First-principles data

formula  symmetry  theory  result
Ca2LaSi6  P6/mmm  DFT (r2SCAN)  plasma frequency 5.16 eV; root-mean-square Fermi velocity 6.51 ×10⁵ m/s; ρ·λ 12.9 ×10⁻¹⁶ Ω m²; minimum unscreened plasma frequency 3.30 eV; ωp,max 5.87 eV; resistivity–mean free path product along the best axis 10.2 ×10⁻¹⁶ Ω m²
Zn2Cr3O8  P-1  r2SCAN+U  μ0M 0.51 T
orthorhombic Cs1 Eu1 Mn1 O3  #63  r2SCAN+U shifted to the HSE06 gap  RI at 589 nm (along a) 1.18; refractive index at 589 nm for light polarized along b 1.68; c-axis refractive index at 589 nm 0.34
tetragonal Hf5 Pt1 Zn4  #123  DFT (r2SCAN)  imaginary part of the interband dielectric function at 0.5 eV 50; imaginary part of the interband dielectric function at 0.75 eV 38; imaginary part of the interband dielectric function at 1 eV 35; imaginary part of the interband dielectric function at 1.25 eV 28; imaginary part of the interband dielectric function at 1.5 eV 27; imaginary part of the interband dielectric function at 2 eV 25